MnPSe3 (R-3) / r2SCAN+rVV10 / nearest neighbours (P–Se) 2.19 Å / nearest neighbours (Mn–Se) 2.71 Å
lithium tin fluoride (Li$_2$SnF$_6$) (P4$_2$/mnm) / r²SCAN / nearest neighbours (Sn–F) 1.97 Å / nearest neighbours (Li–F) 1.99 Å
nickel gallium vanadium selenide (NiGaV$_3$Se$_8$) (R3m) / r²SCAN / nearest neighbours (Ga–Se) 2.41 Å / nearest neighbours (V–Se) 2.43 Å / nearest neighbours (Ni–Se) 2.49 Å
Ag3PO4 (R3c) / r²SCAN / nearest neighbours (P–O) 1.54 Å / nearest neighbours (Ag–O) 2.24 Å
calcium copper fluoride (CaCu$_2$F$_8$) (I422) / r²SCAN / nearest neighbours (Cu–F) 1.75 Å / nearest neighbours (Ca–F) 2.35 Å
calcium tin vanadium oxide (CaSnV$_2$O$_8$) (C2/m) / r²SCAN / nearest neighbours (V–O) 1.63 Å / nearest neighbours (Sn–O) 2.04 Å / nearest neighbours (Ca–O) 2.36 Å
BaScS$_2$F (P4/mmm) / r²SCAN / nearest neighbours (Sc–F) 2.08 Å / nearest neighbours (Sc–S) 2.55 Å / nearest neighbours (Ba–S) 3.29 Å
BaYbSi$_4$N$_7$ (P6$_3$mc) / r²SCAN / nearest neighbours (Si–N) 1.71 Å / nearest neighbours (Yb–N) 2.29 Å / nearest neighbours (Ba–N) 2.98 Å